Simulation summary

a Ge dangling bond (backed by two Si and one Ge) near the interface of SiO2 on relaxed Si0.75Ge0.25(001), 0.9 Å into the Si0.75Ge0.25 from interface 1, total charge +1, reaction: Ge-H + H on an anion → bare Ge + H2 by HSE06 (remark: one path at one site in one model; the reactants have a lower arrangement; this method missed its lab check) => initial-state energy relative to an isolated neutral dangling bond, gas-phase H2 and a hole at the valence-band maximum of Si0.75Ge0.25 0.30 eV
LuNi2Si2 (lutetium nickel silicide) in I4/mmm by RPBE + Boltzmann transport (remark: the same calculation in r2SCAN missed its lab check) => electron-phonon resistivity at 295 K along [100] 21.6 μΩ-cm, ρph along the c axis at 295 K 11.7 μΩ-cm, direction-averaged phonon-limited resistivity at 295 K 16.8 μΩ-cm
indium gallium zinc oxide in P2/m, tungsten–vacancy complex (WIn–VGa), Ga and Zn ordered in rows, charge +2, spin 1, on the In site with 6 O at a mean 2.19 Å, about C1 symmetry, nucleus: Zn with 4 O at 1.92 to 2.00 Å, 4.09 Å from the atom with the most spin by r2SCAN on HSE06 geometries (remark: the sign means little, as η is near 1) => quadrupole coupling constant of ⁶⁷Zn -13.1 MHz
β-gallia, carbon-for-oxygen substitution (CO), charge -1, at a 3-fold site of O, Cs symmetry by PBEsol at r2SCAN's lattice => average distance between the defect C atom and 3 neighboring Ga atoms 1.877 Å
iPrOH adsorbed on dried amorphous SiO2, with strained, exposed Si and 1.4 free OH per nm², coverage 0.69 per nm², intact by r2SCAN+rVV10 (remark: this method missed its lab check; one small patch, and a learned potential made the glass; the surface is metastable, as it has a lower form; at best metastable, as a reacted form is lower in r2SCAN+rVV10) => Ead (negative values indicate attraction to the surface) -1.50 eV
pristine α-Al2O3(0001), C atom (bonded to 3 H and Ga, and to Al of the surface) of intact adsorbed GaMe3, coverage 0.73 per nm² by HSE06 ΔSCF on r2SCAN+rVV10 geometries (remark: not checked against measurements; at best metastable, as a reacted form is lower) => C 1s CLS (ref.: C bonded to 3 H and Ga in GaMe3 gas) 0.02 eV
platinum in Fm-3m, densely packed, square-faceted A step on the (111) facet, unreconstructed, one layer high, from the vicinal (557) surface with terraces 13.6 Å wide by RPBE on rescaled PBEsol geometries (remark: rough, as it depends on the slab's thickness; such dipoles came out smaller than the few measured ones) => step dipole moment per repeat unit (positive when it reduces the work function) 0.083 D
bare MgO(100), O atom (bonded to O and 2 Mg of the surface) of adsorbed atomic O, coverage 0.71 per nm² by HSE06 ΔSCF on r2SCAN+rVV10 geometries (remark: not checked against measurements; less sure, as electrons probably drifted into a level that the hole pulls down) => XPS chemical shift of O 1s vs. O bonded to 2 H in H2O(g) -4.20 eV
Mo thermal ALD on Mo(321) (precursor: Mo(C5H5)(CO)2(NO), reactant: N2H4), doses: 10 Pa for 2 s then 100 Pa for 10 s, with 5 s purges by a mean-field microkinetic model on optB88-vdW//rev-vdW-DF2 (worse than guessing on published processes) (remark: this model missed its lab check; every site acts as a step edge in the model; the model has no sink for the precursor's carbon, so any that stays limits growth; saturation is unsure, as dense layers rebuild the surface; self-limited growth, with solid C favoured) => net growth per cycle (GPC) of Mo at 400 °C 0.89 atoms/nm²
tetragonal (P42/nmc) HfO2:Mg with Mg at a cation-site fraction of 3.12% and compensating V_O at an O-site fraction of 1.56%, clamped to the polar phase's (001) plane at 0% biaxial strain, in its own lowest orientation, one quasi-random Hf31MgO63 cell by r2SCAN+rVV10 (remark: the tetragonal cell is distorted, and is tetragonal only on average) => volume per cation site 33.22 Å3, half the trace of the in-plane stress tensor (tensile positive) 0.4 GPa
splitting of Al(CH3)2* into co-products Al(CH3)* and CH3* on the (10-15) face of ruthenium by RPBE//rev-vdW-DF2 (remark: this method puts whole depositions too far uphill) => reaction energy for separately adsorbed reactants and products -0.67 eV
4H-carborundum in P6_3mc, vacancy–vacancy complex (VSi–VSi), on the hexagonal site of Si and the quasi-cubic site of Si, net spin 6 μB at charge -2 and 5 μB at charge -3, in a metastable form at charge -2 and -3 by r2SCAN (remark: the same atoms are lower as another defect; the pair isn't bound at some charges; such barriers missed their lab check, and real ones can be far lower) => nonradiative electron capture barrier in the Marcus approximation, charge state -2 before capture 0.00 eV